| crystal | case | theory | remark | result |
|---|---|---|---|---|
| bare W(110) | reaction HfCpCl3 → Hf(C5H5)Cl2* + Cl* (HfCpCl3 = trichloro(cyclopentadienyl)hafnium) at a full inhibitor layer of acetylacetone (enol) (bound by Hacac → C5H7O2* + ½ H2; 2.7 per nm²), 1.48 nm² cell, gas at 10 Pa | transition-state theory on optB88-vdW//r2SCAN+rVV10 | not checked against measurements; from a constrained structure, not a true saddle; the product can fall back, so it assumes a further step that takes 1 s; with estimated vibrations | log10 of the net rate per site in s⁻¹, ignoring competing reactions (150 °C) -28.4; log10 of the net rate per site in s⁻¹, ignoring competing reactions (250 °C) -25.8; log10 of the net rate per site in s⁻¹, ignoring competing reactions (350 °C) -24.0 |
| α-cristobalite SiO2(101) with 4.9 F per nm² | top Si atom (originally bonded to 3 O and 1 F) carrying 1 dmae (the surface has 1 F fewer; dmae = 2-dimethylaminoethoxide), 1.63 nm² cell | r2SCAN+rVV10 | - | Bader charge of the Si atom 3.33 e; total Bader charge of the ligands -0.74 e; outward displacement of the Si atom 0.17 Å; length of the Si atom's shortest bond to the surface 1.65 Å; number of the Si atom's remaining bonds to the surface 3 |
| gas-phase reaction Rh(EtCp)(chd) → Rh(EtCp) + chd | chd: 1,3-cyclohexadiene | ωB97M-V//PBE0-D3(BJ) | not checked against measurements; unsure, as CCSD(T) disagrees | reaction enthalpy at 298 K 311.8 kJ/mol |
| orthorhombic-phase (100) HfO2 on top of a-SiO2 | Hf atom (bonded to 8 O at 2.07 to 2.44 Å; 1.1 Å into the orthorhombic HfO2 from the interface) in a stack | PBEsol ΔSCF on HSE06 geometries | atoms' shifts narrowly missed their lab check; one small model of the interface; the frozen core made Hf's shifts 21% too large in test molecules | core-level Hf 4f binding-energy shift (relative to the mean line inside the orthorhombic HfO2) 0.39 eV; initial-state part of the Hf 4f shift (relative to the mean line inside the orthorhombic HfO2) 0.31 eV; final-state (screening) part of the Hf 4f shift (relative to the mean line inside the orthorhombic HfO2) 0.08 eV |